DFT results

PbS2Sn in #123, (1 1 0) slab, 5.9-Å-thick slab | DFT-LDA | surface energy: 0.21 J/m²
Ge2STe in R3m, (11-20) surface, 6.0 Å film | GGA-PBEsol | ionization potential: 4.81 eV
GeSi in #156, neutral point defect V_{Ge} (next to 1 Ge and 3 Si), 32-atom simulation cell, Ge-rich chemical potentials | GGA-PBE (remark: doubtful: it includes the strain energy of another functional's geometry) | formation energy: 2.70 eV
GeS2Se2Sn in #6 | rev-vdW-DF2 | formation energy: -0.29 eV per atom